* diffusion of the Al vacancy along the (10-14) twin boundary in corundum Al2O3, charge state q = -3: PBEsol (remark: not checked against measurements; no finite-size charge correction; the two grains differ in potential) migration barrier (along [-12-10]) 1.66 eV, migration barrier (along [-2021]) 2.19 eV, migration barrier in the easiest direction minus the bulk's -0.46 eV
* reduced-density amorphous InGaZnO4 (ρ = 4.75 g cm⁻³), O atom (bonded to 2 In and 1 Ga; 3.08 Å from the defect) at an O vacancy holding one H (charge -1; as H on metal; the missing O was bonded to 2 In and 1 Ga; nearest metals Ga at 1.8 Å, In at 2.2 Å, Zn at 2.7 Å, Ga at 3.0 Å and In at 3.2 Å): r2SCAN (remark: not checked against measurements; a learned potential made the glass; it may ionize in a larger cell; metals trap two of the electrons, and in HSE06 such forms are almost never as stable as charge +1; without the cell's charged background, about 0.2 eV higher per unit of positive charge; with the core hole its sign may differ) initial-state O 1s binding-energy shift (relative to its element's mean in the defect-free film) -0.11 eV, initial-state O 1s binding-energy shift (relative to the same atom without the defect) 0.20 eV
* gas-phase dissociation HfCl3(Me-amd)⁺ → HfCl3 + Me-amd⁺ (rearranged), Me-amd: N,N'-dimethylacetamidinato: ωB97M-V//ωB97X-D3(BJ) (remark: not checked against measurements) dissociation energy at 0 K 5.09 eV
* gaseous SiI(NMe2)2, name: bis(dimethylamido)iodosilicon: binary-encounter-Bethe (BEB) theory on Hartree-Fock orbitals with an ωB97M-V threshold (remark: not checked against measurements) electron-impact ionization rate coefficient (Maxwellian electrons, kT = 2 eV) 1.2e-15 m³/s, electron-impact ionization rate coefficient (Maxwellian electrons, kT = 3 eV) 7.1e-15 m³/s, electron-impact ionization rate coefficient (Maxwellian electrons, kT = 5 eV) 3.8e-14 m³/s, electron-impact ionization rate coefficient (Maxwellian electrons, kT = 10 eV) 1.8e-13 m³/s
* TiN(100) (clean surface), tricarbonyl(trimethylenemethane)ruthenium adsorbed on a full inhibitor layer of butylamine (bound by BuNH2 → C4H10N* + ½ H2; 5.6 per nm²), surface cell area 1.78 nm²: rev-vdW-DF2//r²SCAN+rVV10 (remark: not checked against measurements; its electronic state is in doubt) molecular adsorption energy (negative if bound) -0.24 eV
* ZnO:Sb (P6₃mc) with [Sb] = 8.8×10²⁰ cm⁻³ (2.08% of Zn sites), ordered doping, neutral 3m-symmetry centers, lattice parameters constrained to undoped r2SCAN values, excluding spin-orbit coupling: r2SCAN (remark: not checked against measurements; another form is close in energy, and other methods may prefer it) Fermi level above the conduction band edge (undoped host with as many electrons in jellium) 1.064 eV
* CH2C(O)O adsorbed on the Ru(10-15) surface: optB88-vdW//rev-vdW-DF2 (remark: the same calculation in rev-vdW-DF2 missed its lab check) formation energy (against CH4(g), H2O(g) and H2(g)) 1.05 eV
* gaseous In(NMe2)3, name: tris(dimethylamido)indium: binary-encounter-Bethe (BEB) theory on Hartree-Fock orbitals with an ωB97M-V threshold (remark: not checked against measurements) electron-impact ionization rate coefficient (Maxwellian electrons, kT = 2 eV) 1.3e-15 m³/s, electron-impact ionization rate coefficient (Maxwellian electrons, kT = 3 eV) 7.6e-15 m³/s, electron-impact ionization rate coefficient (Maxwellian electrons, kT = 5 eV) 4e-14 m³/s, electron-impact ionization rate coefficient (Maxwellian electrons, kT = 10 eV) 1.9e-13 m³/s
* Mg-doped polar orthorhombic ZrO2 (Pca2₁) with Mg on 3.12% of cation sites and charge-compensating vacancies on 1.56% of O sites, (001) film, -3% biaxial strain, one Zr31MgO63 SQS, lowest-barrier unconstrained switching path found, 32 f.u.: LDA (remark: not checked against measurements; the path passes a structure below both polar states) switching barrier 25.4 meV per formula unit
* fluorine-passivated Si(100)-2×1 surface with one fluorine atom on each dimer atom, etch step (*Si)2(*SiF)SiF + HF(g) → (*Si)(*SiF)SiF2 + *SiH (HF breaking the Si-Si back bond; doped with P; P in place of a subsurface Si, two bonds from the site), cell area 1.18 nm²: transition-state theory on RPBE//r²SCAN+rVV10 (remark: r2SCAN+rVV10 missed its lab check on barriers; a state is metallic, and so sensitive to the k-mesh; for very heavy doping, and the dopant's effect is uncertain by about 0.1 eV) log10 of the rate of crossing the barrier in s⁻¹ (from the gas at 1 Torr, per free site, 25 °C) -22.6, log10 of the rate of crossing the barrier in s⁻¹ (from the gas at 1 Torr, per free site, 250 °C) -11.6, log10 of the rate of crossing the barrier in s⁻¹ (from the gas at 1 Torr, per free site, 600 °C) -5.6
* bare Cu(111), reaction [C2H3O2]* + Ta(NMe2)5 → NMe2* + [C2H3O2]Ta(NMe2)4* (Ta(NMe2)5 = pentakis(dimethylamido)tantalum) at a full inhibitor layer of acetic acid (bound by AcOH → C2H3O2* + ½ H2; 6.7 per nm²), less one molecule per cell,, 1.48 nm² cell, gas at 10 Pa: transition-state theory on r²SCAN+rVV10 (remark: not checked against measurements; a surface atom is drawn up, over an unknown barrier; from a constrained structure, not a true saddle; the constraint may raise the top; with estimated vibrations) log10 of the prefactor of the reaction from the adsorbed state in s⁻¹ (250 °C) 14.1, log10 of the rate constant of the reaction from the adsorbed state in s⁻¹ (250 °C) -2.7
* CaTiO3 with the perovskite structure, (001)-oriented film under -2% biaxial strain, space group Pm, pseudocubic axes with a ≤ b: LDA (remark: the same calculation in r2SCAN+rVV10 missed its lab check; the cell is polar, so this may be a frozen ferroelectric's response; r2SCAN+rVV10 missed a lab check of how strain shifts anatase's soft mode) soft-mode frequency along a 205 cm-1, soft-mode frequency along b 157 cm-1, soft-mode frequency along c 114 cm-1, soft-mode share of the ionic permittivity along a 0.63, soft-mode share of the ionic permittivity along b 0.26, soft-mode share of the ionic permittivity along c 0.81
* methylated amorphous SiO2 (a model of SiOCH), with 2.8 Si-CH3 and 1.4 OH per nm², reaction RuCpEt(CO)2 → Ru(C5H5)Et(CO)* + CO (RuCpEt(CO)2 = dicarbonyl(cyclopentadienyl)(ethyl)ruthenium) at a full inhibitor layer of (dimethylamino)trimethylsilane (bound by SiMe3(NMe2) + H* → SiC3H9* + C2H7N; 0.7 per nm²), 1.45 nm² cell, gas at 10 Pa: transition-state theory on ωB97M-V//r²SCAN+rVV10 (remark: not checked against measurements; an unconfirmed saddle; one patch of a glass that a learned potential made; the slab may have a lower form; with estimated vibrations) log10 of the rate constant of the reaction from the adsorbed state in s⁻¹ (250 °C) -6.8
* MoO2(acac)2 adsorbed on Mo(110), acac: acetylacetonate: detailed balance with unit sticking on optB88-vdW//rev-vdW-DF2 (remark: the same calculation in rev-vdW-DF2 missed its lab check on binding energies; some starts fell apart, so it may be short-lived) log10 of the desorption rate constant in s⁻¹ (200 °C) -42.2, log10 of the desorption rate constant in s⁻¹ (300 °C) -31.1, log10 of the desorption rate constant in s⁻¹ (400 °C) -23.3
* the gas-phase ion-pair formation e⁻ + TiCl3(NH2) → TiCl3⁺ + NH2⁻ + e⁻: CCSD(T)//ωB97X-D3(BJ) (remark: not checked against measurements; some of this molecule's thresholds have a large triples correction) thermochemical threshold energy at 0 K 11.68 eV
* Al (aluminum) (Fm-3m, No. 225), cleavage along a (111) plane doped with Pd at Al sites, 3.63 Pd atoms/nm² (1 per 4 primitive surface cells), charge-neutral supercell, cleaved between atomic layers 2.30 Å apart: r²SCAN+rVV10 on r²SCAN geometries (remark: the same calculation in r2SCAN missed its lab check) change in the relaxed work of separation per Pd atom (its segregation energy from the crystal to the new surface, negative if it embrittles) -0.05 eV, relative change in the relaxed work of separation (from the pure crystal's) -1.3 %
* ZrSiO4 (I41/amd), As on Si's site, with the pure elements as reservoirs: HSE06 (remark: not checked against measurements) formation energy with Fermi level in mid gap 5.56 eV, most stable charge with Fermi level in mid gap 1 e, formation energy with Fermi level at valence band top (charge +1) 2.33 eV, formation energy with Fermi level at valence band top (charge -1) 11.09 eV
* elementary step MoOCl2* + * → MoOCl* + Cl* on Mo3Si(110) with Si termination: r²SCAN+rVV10//rev-vdW-DF2 (remark: the same calculation in rev-vdW-DF2 missed its lab check; the saddle is mainly another motion than the bond's breaking) activation barrier from the adsorbed reactant 0.12 eV
* stack of two oppositely oriented HfS2 monolayers halfway between the AbC AcB and AbC BaC arrangements, at 2 GPa vertical pressure, sites listed from the bottom up, capitals for anions: LDA (remark: not checked against measurements) energy (enthalpy) relative to AbC AcB stacking 21.17 meV per unit cell, interlayer spacing between the facing atomic planes 2.767 Å
* NiAl (nickel monoaluminide) (Pm-3m, No. 221), fully relaxed (123)[-1-11] shear deformation: r2SCAN strain energy (at 36.8% shear strain) 141.2 meV/atom, strain energy (at 38.5% shear strain) 152.0 meV/atom, strain energy (at 42% shear strain) 173.8 meV/atom, strain energy (at 45.5% shear strain) 195.8 meV/atom
* interstitial H in amorphous In-Ga-Zn oxide (In:Ga:Zn = 10:1:1), 177-atom sample no. 5: HSE06 + transition-state theory with r²SCAN prefactors (remark: a learned potential made the glass; the activation energy is too high, to judge by measurements) log10 of the defect's diffusivity in cm²/s (charge +1, at 100 °C) -19.1, log10 of the defect's diffusivity in cm²/s (charge +1, at 200 °C) -15.4, log10 of the defect's diffusivity in cm²/s (charge +1, at 300 °C) -12.9, log10 of the defect's diffusivity in cm²/s (charge +1, at 400 °C) -11.1
* In/Nb co-doped tetragonal HfO2 (P42/nmc) with 6.25% In and 6.25% Nb on the cation sites, 0 GPa, Hf28In2Nb2O64 quasirandom supercell, single configuration: r²SCAN+rVV10 (remark: not checked against measurements; the tetragonal cell is distorted, and is tetragonal only on average) calculated band gap (counting any defect levels) 3.59 eV
* Sc-doped polar orthorhombic HfO2 (Pca2₁) with Sc on 6.25% of cation sites and charge-compensating vacancies on 1.56% of O sites, (111) film, -1% biaxial strain, Hf30Sc2O63 SQS cell, single domain, axis 1 = long axis, axis 3 ∥ P (fluorite reference): PBEsol (remark: not checked against measurements) piezoelectric constant e33 -1.26 C/m², piezoelectric constant e31 -1.11 C/m², piezoelectric constant e32 -1.30 C/m², piezoelectric constant e15 -0.14 C/m², piezoelectric constant e24 0.67 C/m²
* rhombohedral LaAlO3 (R-3c), Cu migration by the interstitial mechanism, path: the lowest for long-range travel, charge +1: PBEsol (remark: rough, as the host's stress is far from linear; a rival form or path lies close; an unconfirmed saddle; not checked against measurements) migration volume (positive if pressure raises the barrier) 3.5 Å³, slope of the migration barrier with tensile biaxial strain in the (001) plane -13 meV/%, slope of the migration barrier with tensile strain under uniaxial stress along [100] (minimum over orientations) -5 meV/%, slope of the migration barrier with tensile strain under uniaxial stress along [100] (maximum over orientations) 3 meV/%
* protolytic cleavage of a ligand from IrF6 by (CH3)3CNH2 yielding Ir((CH3)3CNH)F5 and HF in the gas phase: PBE0-D3(BJ)//ωB97X-D3(BJ) (remark: the same calculation in ωB97M-V missed its lab check on activation energies; strong spin-orbit coupling is left out) activation enthalpy at 298 K (from separated reactants, quartet path) 54.9 kJ/mol
* dissociative attachment process e + NbOCl → O⁻ + NbCl in the gas phase: ωB97M-V//ωB97X-D3(BJ) (remark: not checked against measurements) thermochemical threshold energy at 0 K 5.94 eV
* Al3Sc (scandium trialuminide) (Pm-3m, No. 221), Pd diffusing by the vacancy mechanism, replacing aluminum, paired with a vacancy on the Al sublattice, rich limits from elemental solids or vacancy formation energy falling to zero, secondary compounds ignored: r2SCAN (remark: this method missed its lab check; diffusion in real samples may be far faster) activation energy of diffusion with equilibrium vacancies (Al-rich) 2.91 eV, activation energy of diffusion with equilibrium vacancies (Sc-rich) 2.26 eV
* the reaction CH3CH* → CH3C* + H* on Rh(111): RPBE//rev-vdW-DF2 (remark: not checked against measurements) reaction energy (each species adsorbed separately) -0.74 eV
* Ir(111) with 1.0 Cl per nm² on its terrace, etch step *IrCl2 + *Cl → IrCl3(g) (the Ir is an adatom, and takes Cl from the terrace), 1.02 nm² cell: rev-vdW-DF2//r²SCAN+rVV10 (remark: not checked against measurements; a lower path may exist; a structure isn't fully relaxed; other bonds change too) activation barrier (from the start of the path) 0.34 eV, reverse barrier (from the adsorbed products) 0.09 eV
* Al3V (vanadium trialuminide) (I4/mmm, No. 139), Cl substituting for Al in an off-center position, Al(4d) site in the D0_22 phase: r2SCAN (remark: it's magnetic in only some functionals) relaxation volume (256-site supercell) 9.0 Å³, distance from the defect atom to the nearest V atom 2.39 Å, displacement of the Cl defect atom from the center of its site 0.73 Å
* freestanding HfO2 membrane with (011) faces and 8 cation layers, derived from the polar oIII polymorph (Pca2_1), c as the polar axis, 3 O removed from each side per 37 Å² cell, 2 F added for every O removed: LDA on r²SCAN+rVV10 geometries (remark: not checked against measurements; includes the effect of the field from its faces' net charge; rough, as the bare film leaves this phase) energy change from the bare film (per O replaced by 2 F, taking up HF and giving off H2O, negative if favorable) -1.804 eV
* amorphous Ta2O5 with 4.7 OH per nm², bis(ethylcyclopentadienyl)ruthenium adsorbed on a full inhibitor layer of aniline (bound by aniline + OH* → C6H6N* + H2O; 3.9 per nm²), 1.27 nm² cell: ωB97M-V//r²SCAN+rVV10 (remark: not checked against measurements; one patch of a glass that a learned potential made; the slab has a lower form) molecular adsorption energy (negative if bound) -0.87 eV